compound	space group	method	result
Ga2GeSe4	Cccm	DFT-r2SCAN	nearest neighbours (Ga–Se) 2.41 Å; nearest neighbours (Ge–Se) 3.05 Å
Al3CuHf2	P63/mmc	DFT-r2SCAN	nearest neighbours (Cu–Al) 2.56 Å; nearest neighbours (Hf–Hf) 3.00 Å